WC (P6̄m2, No. 187), structure type WC, shear plane (0001), shear direction [11̄00], other σij = 0 | PBEsol (remark: the same calculation in r2SCAN missed its lab check) | theoretical shear strength at the first true-stress peak: 36.9 GPa
AlAs (F-43m), Sn on As's site at the intrinsic stacking fault on (111), charge -1 | HSE06 on r2SCAN geometries (remark: not checked against measurements) | dopant segregation energy at the site closest to the fault plane, taken from the side of the polar fault with the lower dopant energy, negative values meaning segregation is favored: -0.004 eV | dopant segregation energy at the most favorable site near the fault, taken from the side of the polar fault with the lower dopant energy, negative values meaning segregation is favored: -0.012 eV